PBEsol ΔSCF on r2SCAN+rVV10 geometries run on clean Cu(100), surface Cu atom (bonded to 8 Cu, and to P of the adsorbate; 0.1 Å above the adsorbate-free surface's top heavy atom) beside intact adsorbed PH3, at a coverage of 0.99/nm² (remark: its lab check passed, but had no case like this) finished: core-level Cu 2p3/2 binding energy (from the Fermi level, calibrated to one measured line) = 933.03 eV, core-level Cu 2p3/2 binding-energy shift (relative to the substrate's own line) = 0.22 eV
r2SCAN ΔSCF on r2SCAN+rVV10 geometries run on bare Cu2O(111), surface Cu atom (bonded to O, and to C of the adsorbate; 0.6 Å below the adsorbate-free surface's top heavy atom) beside reacted Hf(MeCp)2Me(OMe) (split into C13H17HfO (on O) and CH3 (on Cu)), coverage 0.81 per nm² (remark: its lab check passed, but had no case like this; another termination may be more stable; the surface is metastable, as it has a lower form; includes a rearrangement of the slab; its calibration, in a metal, may not carry over; other products may be lower; less sure for a transition metal in a compound) finished: core-level Cu 2p3/2 binding energy (from the vacuum level of the adsorbate-free surface, calibrated to one measured line) = 937.45 eV